Calculated properties

With r2SCAN-D4//PBE0-D3(BJ), we obtain for the gas-phase reaction GeMe3(NH2) → GeMe3 + NH2 (remark: not checked against measurements) a DH_298 (bond dissociation enthalpy) of 348.6 kJ mol⁻¹.
Calculations on a Ga atom (bonded to 5 O; 3.45 Å from the defect) at interstitial H (charge -1; as a hydroxyl; nearest metals Ga at 2.6 Å, Zn at 2.7 Å, Ga at 3.1 Å, Ga at 3.2 Å and Ga at 3.3 Å) in amorphous Ga-Zn mixed oxide with a molar Ga-to-Zn ratio of 5:1 with r²SCAN (remark: not checked against measurements; a learned potential made the glass; metals trap two of the electrons, and in HSE06 such forms are almost never as stable as charge +1; includes a lasting rearrangement of the glass; without the cell's charged background, about 0.2 eV higher per unit of positive charge; with the core hole its sign may differ) yield a Ga 1s binding energy shift in the initial-state approximation, relative to the Ga mean in the pristine film of -0.07 eV and an initial-state contribution to the Ga 1s binding energy shift, referenced to the same atom with no defect present of -0.14 eV.
With transition-state theory on r2SCAN+rVV10, we obtain for an isolated Cu adatom at an Bi-alloyed A-type step edge on Cu(111) (Bi in alternate edge sites) (remark: this method missed its lab check on barriers; the adatom is metastable, as it's lower once it enters or rearranges the surface; the added element's arrangement is assumed) a per-path rate constant for adatom hopping on the terrace at 25 °C of 8.5e+10 s⁻¹.
With ωB97M-V//ωB97X-D3(BJ), we obtain for the gas-phase dissociation IrMeCl⁺ → IrMe + Cl⁺ (remark: not checked against measurements) a ΔE$_{diss}$(0 K) of 7.71 eV.
With transition-state theory on r2SCAN+rVV10, we obtain for the etch step (*Si)2(*SiH)GeH + HF(g) → (*Si)(*SiH)GeHF + *SiH (HF breaking the Ge-Si back bond) on Si$_{0.5}$Ge$_{0.5}$(100)-(2×1) with one H per dimer atom (initial bond lengths at one Ge site: Ge–H 1.54 Å, Ge–Si 2.40, 2.41, 2.44 Å, cell area 1.22 nm²) (remark: this method missed its lab check on barriers; a lower path may exist; one random arrangement of the alloy) a log10 of the pseudo-first-order rate constant in s⁻¹ per free site, from the gas at 1 Torr and 25 °C of -22.6, a log10 of the pseudo-first-order rate constant in s⁻¹ per free site, from the gas at 1 Torr and 250 °C of -11.5, a log10 of the pseudo-first-order rate constant in s⁻¹ per free site, from the gas at 1 Torr and 600 °C of -5.5, a log10(k/s⁻¹) from the adsorbed state at 25 °C of -17.1 and a log10(k/s⁻¹) from the adsorbed state at 250 °C of -4.6.
Calculations on SrTiO3 in Pm-3m (cubic perovskite structure, in tension along [110], other stresses relaxed) with HSE06 on r2SCAN geometries (remark: in r2SCAN the structure is unstable, or nearly so, even before it's strained; on a coarse k-mesh that may miss the band edges) yield a band-gap energy at the highest point of the r2SCAN stress–strain curve of 0.19 eV.
With r2SCAN+rVV10, we obtain for (Mg, Sn)-codoped w-GaN with Mg on 8.33% and Sn on 8.33% of cation sites (no applied stress, one SQS realization with cell contents Ga$_{40}$Mg$_4$Sn$_4$N$_{48}$) (remark: not checked against measurements) a piezoelectrically stiffened longitudinal sound velocity along the c axis of 7.80 km/s.
With r2SCAN+rVV10, we obtain for pyrrole adsorbed on amorphous HfO$_2$ film surface with an areal OH density of 6.7/nm² (slab cell with a surface area of 1.19 nm²) (remark: not checked against measurements; one patch of a glass that a learned potential made) a molecular adsorption energy (negative if bound) of -0.88 eV.